DFT results

Formula & Symmetry & Theory & Result \\
\hline
La-Pd-Zn compound LaPd$_{2}$Zn$_{5}$ & Immm, No. 71 & r²SCAN & imaginary part of the dielectric constant due to interband transitions at 3 eV 6.1; imaginary part of the dielectric constant due to interband transitions at 5 eV 5.2 \\
Y2Pd12Sn7 & P-3 & r²SCAN & ρ × λ (worst axis) 29.9 ×10⁻¹⁶ Ω m² \\